Calculated properties

Compound, Space group, Theory, Remark, Result
LiMgRhF6, "P42nm, tetragonal", DFT (r2SCAN), -, conduction-band effective mass 3.10 m_e
Cu5ZnGaAl2, "Cmc21, orthorhombic", DFT (r2SCAN), -, bulk resistivity times mean free path along the axis where the product is largest 17.6 ×10⁻¹⁶ Ω m²
Ba3AgAu, Pnma, DFT (r2SCAN), -, principal component of the electric field gradient at the silver site -4.12 ×10²¹ V/m²; Ag quadrupolar asymmetry parameter ηQ 0.10
Ba3In2P4, "C2/c, monoclinic", r²SCAN+rVV10, -, Pugh ratio (K/G) 1.92; vl 4.06 km/s; transverse acoustic velocity 2.25 km/s; Debye sound velocity vD 2.51 km/s; TD 240 K; minimum lattice thermal conductivity 0.49 W m-1 K-1
Ni3Au2Al2, "R-3m, rhombohedral", DFT (r2SCAN), -, stiffness matrix element C11 235 GPa; stiffness matrix element C12 144 GPa; stiffness matrix element C13 114 GPa; stiffness matrix element C33 201 GPa; stiffness matrix element C44 39.8 GPa; stiffness matrix element C14 -14.1 GPa
CuCoAlO4, "P4122, tetragonal", r²SCAN+U, -, stiffness matrix element C11 328 GPa; stiffness matrix element C12 106 GPa; stiffness matrix element C13 161 GPa; stiffness matrix element C33 267 GPa; stiffness matrix element C44 111 GPa; stiffness matrix element C66 56.0 GPa
Cu2AgAu3, "P4/mmm, tetragonal", DFT (r2SCAN), -, B0 145 GPa
Sb2AsSe, "Cm, monoclinic", r²SCAN+rVV10, -, ε1 at 633 nm -6.7; imaginary relative permittivity (2nk) at 633 nm 30
C6H5IO, P212121, r²SCAN+rVV10, -, energy offset between the first and second valence bands 0.00 eV
Sr3NiRu2O9, P-3m1, r²SCAN+U, -, highest spin moment in any atom-centred sphere 1.71 μB
C4H6ClLiO6, "P-1, triclinic", r²SCAN+rVV10, -, stiffness matrix element C45 3.7 GPa; stiffness matrix element C46 0.4 GPa; stiffness matrix element C56 0.3 GPa
La6Sb5P, "C2/m, monoclinic", r²SCAN+rVV10, "metallic, and in good metals electrons carry most of the heat", Pugh ratio (K/G) 1.70; vl 4.18 km/s; transverse acoustic velocity 2.40 km/s; Debye sound velocity vD 2.67 km/s; TD 246 K; minimum lattice thermal conductivity 0.48 W m-1 K-1